First-principles data

r²SCAN predicts that the complex formed by Be at the Al position and a H interstitial defect in wurtzite AlN (space group P63mc) (in its lowest form at each charge) (remark: the pair may not be bound; not checked against measurements) has a (0/2−) level relative to the valence band maximum of 3.80 eV, a d(ET − EV)/dp, 0/-2 level of 2 meV/GPa and a pressure coefficient of the (0/-2) transition level relative to the conduction band, as depth below the CBM of 40 meV/GPa.

G0W0@r2SCAN + r2SCAN+rVV10 relaxation energies predicts that Ru at the Pb position in galena (PbS) (space group Fm-3m) (remark: spin-orbit coupling matters here, and is left out; less sure for a partly filled d or f shell; not converged with the cell's size; not checked against measurements) has a (+/0) level relative to the valence band maximum of 0.80 eV.